Calculated properties

r2SCAN run on Si at the Σ3 (111)[1-10] symmetric tilt grain boundary in fcc Cu, most stable site, one solute atom per 0.66 nm² finished: nearest Cu neighbour distance from the Si solute = 2.51 Å, Bader charge of the Si solute = 0.09 e, Voronoi polyhedral volume of the Si solute atom = 11.3 Å3